Computed values

compound	space group	system	theory	remark	result
AuAl2	Fm-3m	free-standing 1.06 nm thick (110) film, 5 atomic layers, 300 K, current along [001]	PBEsol + non-self-consistent spin-orbit coupling on rescaled r2SCAN geometries	not checked against measurements	ballistic conductance per width 6.80 G₀/nm; ballistic conductance per cross-sectional area 0.497 ×10¹⁵ S/m²; ratio to the bulk's ballistic conductance per area 0.751; ratio to the bulk's conductivity (at the same constant relaxation time) 0.433
copper dialuminide	I4/mcm	free-standing (101) nanofilm (thickness 0.75 nm), 12 atomic layers, Al termination top and bottom, bulk-truncated d12(Al–Cu) = 0.34 Å, ordered N adatoms (4.3 nm⁻²) on the top face only, 300 K, I ∥ [010]	PBEsol on rescaled r2SCAN geometries	not checked against measurements; partly reconstructed from the ideal cut	ballistic conductance per width (Fermi level shifted by -0.2 eV) 4.72 G₀/nm; ballistic conductance per width (Fermi level shifted by -0.1 eV) 4.46 G₀/nm; ballistic conductance per width (Fermi level shifted by +0.1 eV) 4.51 G₀/nm; ballistic conductance per width (Fermi level shifted by +0.2 eV) 4.72 G₀/nm